First-principles data

Al4CoRh [P4/mmm]; MACE-MPA-0 (machine-learned potential); heat of formation: -0.56 eV per atom
carbon [R-3m], under uniaxial strain of +1% in the [11-20] direction; rVV10; strain energy per atom: 2.765 meV/atom; uniaxial normal stress (compression negative): 9.691 GPa